Calculated properties

formula & system & functional & remark & result \\
\hline
Be-doped AlSb (F-43m, 6.25% of Al sites substituted, 1.1×10²¹ cm⁻³) & periodic doping, neutral charge state, lattice vectors held at pristine r2SCAN+rVV10 values, SOC off & LAK on r²SCAN geometries & not checked against measurements & undoped-host L-valley offset E$_L$ − E$_c$ 0.216 eV; doping-induced shift of the L valley relative to the conduction band edge -0.008 eV; conduction band energy at the Γ point with respect to the CBM in the pristine host 0.706 eV; doping-induced change in the conduction valley offset E$_Γ$ − E$_c$ -0.027 eV \\
Sr-doped polar orthorhombic Hf$_{0.5}$Zr$_{0.5}$O$_2$ (Pca2₁) with Sr on 3.12% of cation sites and charge-compensating vacancies on 1.56% of O sites & biaxially strained (+2%) (001) film, single Zr$_{16}$Hf$_{15}$SrO$_{63}$ SQS, coherent polarization reversal, O-crossing path through Pbcm (cation planes traversed) & r²SCAN+rVV10 & - & mean anion displacement relative to the cations 0.723 angstrom; anion effective charge Z$_{eff}$ averaged over its displacement -2.08 e \\
ZrO$_2$:Ce (Pca2₁, Ce on 12.5% of cation sites) & epitaxial constraint: polar phase (001), biaxial strain 0%, orientation of lowest energy for this phase, 1 SQS, Zr$_{28}$Ce$_4$O$_{64}$ & DFT (PBEsol) & not checked against measurements & calculated energy band gap (counting any defect levels) 2.03 eV \\
α-quartz SiO2(10-10) with 7.6 vicinal silanols per nm² & etch step (*O)2SiF2 + HCl(g) → (*O)SiClF2 + *OH (HCl breaking the Si-O back bond; once the site has reacted with 1 HF), 1.31 nm² cell & transition-state theory on HSE06-D3(BJ)//r²SCAN+rVV10 & r2SCAN+rVV10 missed its lab check on barriers & common logarithm of the rate in s⁻¹ per empty site for crossing the barrier from the gas at 1 Torr and 25 °C -18.8; common logarithm of the rate in s⁻¹ per empty site for crossing the barrier from the gas at 1 Torr and 250 °C -9.9; common logarithm of the rate in s⁻¹ per empty site for crossing the barrier from the gas at 1 Torr and 600 °C -5.1; log₁₀[k(25 °C)/s⁻¹] for reaction from the adsorbed complex -14.7; log₁₀[k(250 °C)/s⁻¹] for reaction from the adsorbed complex -3.4; log₁₀[k(600 °C)/s⁻¹] for reaction from the adsorbed complex 2.6 \\
initially bare α-Al$_2$O$_3$(0001) with 7.3 × 10¹⁴ O atoms/cm² each replaced by 2 F & 1.37 nm² supercell & r²SCAN+rVV10 & a rebuilt layer, which a real surface needn't reach & average Bader charge, before surface modification, on surface Al atoms that receive 2 added F 2.58 e; mean net atomic charge (Bader) after modification, surface Al with 2 added F neighbors 2.61 e; avg. Al-O back bond length, surface before modification, intact bonds, surface Al with 2 added F 1.834 angstrom; average length of the unbroken Al–O back bonds after surface modification, for surface Al atoms with 2 added F attached 1.875 angstrom \\
O diffusion along the coincidence interface of Ir(111) with Ta-terminated WC-type TaN(0001) & matched at 16:13 surface cells, rotated by 13.9°, TaN strained by 2.7% and 2.7% & RPBE & the same calculation in r2SCAN missed its lab check; an idealized interface & activation energy for migration of interstitial O along [-101] 2.60 eV; activation energy for migration of interstitial O along [1-21] 2.60 eV \\
etch reaction of SiH(OH)$_2$-SiH$_3$ with NH$_4$⁺/F⁻ (silicon cluster model, Si-Si bond breaking, aqueous) & associative reaction path, 1 M etchant as a preformed complex, 3 added explicit waters & DLPNO-CCSD(T)/CBS//B3LYP-D4 plus ωB97M-V/SMD solvation & this method missed its lab check; in ωB97M-V/SMD it lies below a neighboring minimum, so is no barrier from that side & free energy of the third activated complex (H transfer) relative to the sum of the individual reactant free energies at 25 °C 32.1 kJ mol⁻¹ \\
Zn$_2$SiO$_4$ (amorphous) & reaction Zn-O + H2 → Zn-H + H-O of one molecule with one Zn-O bond, one scissile bond of 3.36 Å picked for a low-energy TS, attacked Zn centre bearing 3 O, departing O bearing 1 Si and 2 Zn at 65°, 113° and 139° to the scissile bond & PBE0-D3(BJ) on r²SCAN+rVV10 geometries & a learned potential made the glass; reducing the cations instead may be far more favourable; the attacked bond doesn't fully break; a higher saddle may lie on the way & calculated transition-state band gap at Γ 4.89 eV \\